Calculated properties

According to HSE06, Cr on Ge's site in diamond-cubic Ge (space group Fd-3m) (at the measured lattice, charge 0, spin 1, about Td symmetry, nucleus: Ge with 4 Ge at 2.45 Å, 6.21 Å from the atom with the most spin, mean of 12 alike) (remark: may be spin-contaminated; the isotropic part lacks core polarization) has an isotropic ⁷³Ge hyperfine constant of 2.13 MHz and an anisotropic ⁷³Ge hyperfine coupling constant b (A∥ = a + 2b) of 0.58 MHz.
At the r2SCAN on HSE06 geometries level, a nitrogen–nitrogen defect pair (N_{O}–N_{O}) in α-quartz GeO2 (space group #152) (charge -1, spin 1/2, about C1 symmetry, nucleus: Ge with 1 N at 1.75 Å and 3 O at 1.77 to 1.79 Å, 4.39 Å from the atom with the most spin) (remark: this charge is never the stable one; the isotropic part lacks core polarization) shows an isotropic ⁷³Ge hyperfine constant of -13.0 MHz and an anisotropic ⁷³Ge hyperfine coupling constant b (A∥ = a + 2b) of -0.91 MHz.